First-principles data

r²SCAN predicts that the NbTiZr$_{2}$N$_{4}$ (11$\bar{2}$0) surface (#187) (thickness t = 4.6 Å) has a surface energy of 2.54 J/m².

HSE06 gives Si-site Ag (AgSi) in nickel disilicide (#225) (substitution level 1/16) a substitutional energy of 0.59 eV.

r2SCAN+rVV10 gives Cu2GeS2Se (Imm2) a cell volume per atom of 19.1 A^3/atom.

HSE06 predicts that the Pt$_{4}$Rh$_{4}$Mo (100) surface (#139) (thickness t = 8.2 Å) has a WF of 5.21 eV.